r2SCAN+rVV10 predicts that NbBr4 (niobium tetrabromide) (space group No. 64) has a formation energy of -1.0 eV/atom.
r2SCAN meta-GGA gives Th2Be (space group No. 140) a shear elastic modulus of 35 GPa and a Young's modulus E of 90 GPa.